{"compound": "wurtzite aluminum nitride", "system": "Cd(Al), charge state -1", "method": "r²SCAN", "remark": "such values missed their lab check, which had only other elements", "Al 2p BE(defective) − BE(pristine), initial state only, 8-atom mean for the lower-valued of 2 kinds of site at 3.1 Å from the defect centre [eV]": -0.64, "average initial-state Al 2p core-level shift (CLS, binding-energy scale) from pristine bulk for 4 atoms in the shell 3.1 Å from the defect center, higher in value of the shell's 2 environments [eV]": -0.56}